Computed values

ωB97M-V//ωB97X-D3(BJ) predicts that gaseous Hf(OMe)2(SMe) (name: (methanethiolato)dimethoxohafnium) (remark: not checked against measurements) has an adiabatic electron affinity of 0.45 eV.

r2SCAN predicts that cubic MgIn<sub>3</sub> [Pm-3m] (remark: not checked against measurements) has a share of the projected density of states at the Fermi level (Mg s orbitals) of 9 %, a share of the projected density of states at the Fermi level (Mg p orbitals) of 3 %, a share of the projected density of states at the Fermi level (Mg d orbitals) of 1 %, a share of the projected density of states at the Fermi level (In s orbitals) of 25 %, a share of the projected density of states at the Fermi level (In p orbitals) of 61 % and a share of the projected density of states at the Fermi level (In d orbitals) of 2 %.